Simulation summary

Y2RhPt3Si4 in P-4m2 by r2SCAN => average Bader charge of Y 1.80 e, average Bader charge of Rh -0.85 e, average Bader charge of Pt -2.11 e, average Bader charge of Si 0.89 e